Simulation summary

With r2SCAN+rVV10//rev-vdW-DF2, we obtain for dissociation of adsorbed CH₃CH(CH₃)NCHC into CH₃C(CH₃)NCHC* and H* on Si-terminated CoSi₂(111) (remark: not checked against measurements) a reaction energy (each species adsorbed separately) of 0.36 eV.
With optB88-vdW//rev-vdW-DF2, we obtain for the reaction CH3O* → HCHO* + H* on Ru/Si-terminated CsCl-type RuSi(110) (remark: the same calculation in rev-vdW-DF2 missed its lab check) an activation barrier from the adsorbed reactant of 1.20 eV.
Calculations on a single Ta adatom at a triangular-microfacet step edge (B step) on the (111) face of Cu with transition-state theory on PBEsol with r2SCAN+rVV10's prefactor (remark: the same calculation in r2SCAN+rVV10 missed its lab check on barriers; the adatom is metastable, as it's lower once it enters or rearranges the surface; functionals disagree on its spin) yield a rate per path of descending the step by a hop (25 °C) of 5.1e-08 s⁻¹, a rate per path of descending the step by a hop (100 °C) of 0.00041 s⁻¹, a rate per path of descending the step by a hop (250 °C) of 12 s⁻¹ and a rate per path of descending the step by a hop (400 °C) of 3600 s⁻¹.
Calculations on a Zn atom (bonded to 5 O at 1.92 to 2.19 Å) in a-In–Ga–Zn–O with cation ratio In:Ga:Zn = 2:1:3 (defect-free, melt-quenched sample 1) with LAK on r2SCAN geometries (remark: such values missed their lab check; a learned potential made the glass) yield a quadrupole coupling C_Q of ⁶⁷Zn of -28.3 MHz.
With PBE0-D3(BJ)/SMD//B3LYP-D4, we obtain for OH⁻-induced splitting of Sn(OH)₃-OSn(OH)₃ (SnO₂ model cluster) at its Sn–O bond under aqueous conditions (hydrolytic pathway, 1 M etchant, 4 added explicit waters) (remark: this method missed its lab check; the metal has fewer neighbors than in many solids, so may react far more easily than its film; the metal may hold too few waters; ωB97M-V's barriers on metals are below measured ones; forms with a further bridge, which can be much lower, were left out) a Gibbs energy barrier at 25 °C (largest rise from the reactants or any minimum reached first) of 39.9 kJ/mol and a log10 of the Eyring rate per bond in s⁻¹ (25 °C, 1 mol/L of etchant) of 5.8.
Calculations on a C atom (in C8H10O2Ru; bonded to O and Ru, and to 3 W of the surface) of the adsorbed product of the step Ru(dmbd)(CO)3 → Ru(dmbd)(CO)2* + CO* (dmbd = 2,3-dimethylbutadiene) on adsorbate-free W(110) (adsorbate coverage of 0.88 per nm²) with RPBE ΔSCF on r2SCAN+rVV10 geometries (remark: its lab check passed, but had no case like this; the product may have lower forms) yield a core-level C 1s binding energy (from the Fermi level, calibrated to one measured line) of 284.59 eV.
Calculations on the gas-phase ion-pair formation e⁻ + Si(NMe2)4 → Si(NMe2)3⁺ + NMe2⁻ + e⁻ with ωB97M-V//ωB97X-D3(BJ) (remark: not checked against measurements) yield a thermochemical threshold energy at 0 K of 8.63 eV.
Calculations on Nb replacing one Mo atom in an isolated Janus MoSSe monolayer of 2H type with r2SCAN+rVV10 with spin–orbit coupling (remark: such values missed their lab check) yield a transition level above valence band (0/-1) of 0.46 eV, a transition level below conduction band (0/-1) of 1.14 eV and a transition level relative to the vacuum level (0/-1) of -5.36 eV.
With RPBE//rev-vdW-DF2, we obtain for Co(CH₃N(CH₂)CH₂CH₂N(CH₃)CH₃)Cl₂* → CoCl₂* + CH₃N(CH₂)CH₂CH₂N(CH₃)CH₃* on the Al/Co-terminated CoAl(110) surface (remark: the barrier may be too low, as DFT didn't follow the whole path) an activation barrier from the adsorbed reactant of 0.84 eV.
With r2SCAN+rVV10, we obtain for one Hf atom on a free-standing pristine SnS₂ monolayer with the octahedral 1T structure (at its landing site) (remark: this method missed its lab check) a distance from the sheet's mid-plane of 2.44 Å.
With RPBE//rev-vdW-DF2, we obtain for Ta(NH)F adsorbed on (101̄1)-oriented ε-TaN terminated by nitrogen atoms (remark: the same calculation in rev-vdW-DF2 missed its lab check) a formation energy (against Ta(s), HF(g), NH3(g) and H2(g)) of -2.70 eV.
Calculations on a Si dangling bond (backed by three Si, a model of the Pb1 centre) (charge -1; 0.4 Å into the Si from the interface; nearest its centre are Si at 0.0 Å, Si at 2.3 Å and Si at 2.4 Å) in a stack of (001)Si/SiO₂ structure with PBEsol on HSE06 geometries (remark: atoms' shifts narrowly missed their lab check; one small model of the interface) yield an initial-state Si 2p binding-energy shift caused by the defect (one atom 0.0 Å from the defect's centre) of -1.20 eV, an initial-state Si 2p binding-energy shift caused by the defect (one atom 2.3 Å from the defect's centre) of -0.54 eV, an initial-state Si 2p binding-energy shift caused by the defect (one atom 2.4 Å from the defect's centre, the lower in value of 2 sorts there) of -0.64 eV, an initial-state Si 2p binding-energy shift caused by the defect (one atom 2.4 Å from the defect's centre, the higher in value of 2 sorts there) of -0.53 eV, an initial-state O 1s binding-energy shift caused by the defect (one atom 3.4 Å from the defect's centre, the lower in value of 2 sorts there) of -0.66 eV and an initial-state O 1s binding-energy shift caused by the defect (one atom 3.4 Å from the defect's centre, the higher in value of 2 sorts there) of -0.53 eV.